Crystal & Symmetry & Theory & Result \\
\hline
GeNb2Te4 & P2_1/c, #14 & r2SCAN+rVV10 & field gradient Vzz (Ge) -20.4 ×10²¹ V/m²; field gradient's asymmetry (Ge) 0.61; quadrupole coupling size (Ge) 96.8 MHz; highest NQR line (Ge) 15.6 MHz \\
Y5Tl3 & P6_3/mcm, #193 & r2SCAN meta-GGA & field gradient Vzz (Tl) 39.6 ×10²¹ V/m²; field gradient's asymmetry (Tl) 0.11 \\
TiMoSb4 & Cm, #8 & r2SCAN meta-GGA & field gradient Vzz (Ti) -2.72 ×10²¹ V/m²; field gradient's asymmetry (Ti) 0.15; quadrupole coupling size (Ti) 16.3 MHz; highest NQR line (Ti) 3.48 MHz; field gradient Vzz (Mo) -7.07 ×10²¹ V/m²; field gradient's asymmetry (Mo) 0.78 \\
CrPd5Au2 & I4/mmm & r2SCAN meta-GGA & field gradient Vzz (Cr) 1.27 ×10²¹ V/m²; field gradient's asymmetry (Cr) 0.00; quadrupole coupling size (Cr) 4.62 MHz; highest NQR line (Cr) 2.31 MHz \\